Simulation summary

PBEsol predicts that Co<sub>3</sub>NiB<sub>2</sub> [Fmm2] (ε_[010] = +1.5%, uniaxial) has a magnetic moment of 0.5 μB per atom. PBE+D3(BJ) gives VSn<sub>3</sub>S<sub>8</sub> [P2/m] (ε_[100] = -0.75%, uniaxial) a magnetic moment of 0.1 μB per atom.